We ran optB88-vdW//rev-vdW-DF2 on the reaction RuCl2(CO)3(g) + 1/3 Al(CH3)3(g) → Ru(s) + 1/3 AlCl3(g) + CH3Cl(g) + 3 CO(g) (remark: this method missed its lab check, putting depositions too far uphill) and found that its E_elec(products) − E_elec(reactants) is 1.41 eV, its reaction Gibbs energy at 200 °C with all gaseous species at partial pressures of 1 bar is -0.61 eV, its reaction Gibbs energy at 300 °C with all gaseous species at partial pressures of 1 bar is -1.00 eV and its reaction Gibbs energy at 400 °C with all gaseous species at partial pressures of 1 bar is -1.38 eV.
When the reaction MoOCl4(g) + 2 NH3(g) → Mo(s) + N2(g) + 4 HCl(g) + H2O(g) is calculated with rev-vdW-DF2 (remark: this method missed its lab check, putting depositions too far uphill), the E_elec(products) − E_elec(reactants) is 2.48 eV, the reaction Gibbs energy at 200 °C with all gaseous species at partial pressures of 1 bar is 0.13 eV, the reaction Gibbs energy at 300 °C with all gaseous species at partial pressures of 1 bar is -0.27 eV and the reaction Gibbs energy at 400 °C with all gaseous species at partial pressures of 1 bar is -0.67 eV.
We ran RPBE//rev-vdW-DF2 on the reaction Rh(C2H4)2(acac)(g) + 7 HCOOH(g) → Rh(s) + 16 CO(g) + 29/2 H2(g) (acac: acetylacetonate) (remark: this method missed its lab check, putting depositions too far uphill) and found that its E_elec(products) − E_elec(reactants) is 17.27 eV, its reaction Gibbs energy at 200 °C with all gaseous species at partial pressures of 1 bar is -1.20 eV, its reaction Gibbs energy at 300 °C with all gaseous species at partial pressures of 1 bar is -4.28 eV and its reaction Gibbs energy at 400 °C with all gaseous species at partial pressures of 1 bar is -7.37 eV.